Within harmonic transition-state theory on rev-vdW-DF2, RuH$_{2}$(PF$_{3}$)$_{2}$* → RuH$_{2}$(PF$_{3}$)* + PF$_{3}$* on Ru(0001) (remark: this method missed its lab check on barriers; a ligand is bound by another atom than usual; an earlier saddle may be higher) is found to have a log₁₀ of the forward rate constant k$_{f}$ (s⁻¹) at 200 °C of 8.3, a log₁₀ of the forward rate constant k$_{f}$ (s⁻¹) at 300 °C of 9.1 and a log₁₀ of the forward rate constant k$_{f}$ (s⁻¹) at 400 °C of 9.7.
Within harmonic transition-state theory on r²SCAN+rVV10//rev-vdW-DF2, the surface reaction BH$_{3}$* + F* ⟶ BH$_{2}$* + HF* on the Mo(321) slab (remark: the same calculation in rev-vdW-DF2 missed its lab check on barriers) is found to have a log10 of the forward rate coefficient in s⁻¹ per surface site at 200 °C, for unit coverages of the reactants of -6.3, a log10 of the forward rate coefficient in s⁻¹ per surface site at 300 °C, for unit coverages of the reactants of -2.9, a log10 of the forward rate coefficient in s⁻¹ per surface site at 400 °C, for unit coverages of the reactants of -0.4 and a log10 of the site-normalized backward rate constant in s⁻¹ at unit coverages, 300 °C of 10.7.